{"compound": "cubic ordered Mg0.25Hg0.75Te", "space_group": "P-43m, no. 215", "method": "DFT-LDA", "V/N [Å^3/atom]": 33.3}